{"formula": "La2N", "sg": "P-3m1", "xc": "SevenNet-l3i5 (machine-learned potential)", "remark": "doubtful: it relaxed to a cell whose proportions differ from the given one's by over 8%", "bulk modulus [GPa]": 46}